First-principles data

| Formula | System | Method | Remark | Result |
|---|---|---|---|---|
| amorphous InZnO_x (In/Zn = 5/1) | nearest metal to an H on metal at an O vacancy holding one H (charge -1; with two electrons trapped on metals) | LAK ΔSCF on r2SCAN geometries | not checked against measurements; a learned potential made the glass; most sites may ionize in a larger cell; some sites aren't minima in HSE06; most sites are probably less stable than at charge +1 | 1-sigma scatter of the In 3d core-electron binding energy shift (ΔCEBE) across 11 sites where the atom concerned is indium 0.31 eV |
| dissociation of adsorbed RhCl(PF3)2 into adsorbed Rh(PF3)2 and Cl on O-precovered Rh(211) (7.9 O atoms per nm²) | cell cross-section 1.78 nm^2 | r2SCAN+rVV10//rev-vdW-DF2 | the same calculation in rev-vdW-DF2 missed its lab check on clean surfaces' barriers; the barrier may be far too high, as the path may not begin at the reactant's lowest pose; the saddle has no imaginary mode on a rigid slab; the layer rearranges into a higher form than its reference, and a lower one may exist; the slab's lower magnetic state isn't used; the clean surface's value is doubtful | change in transition-state energy from the clean surface, with both energies relative to the gas 2.11 eV |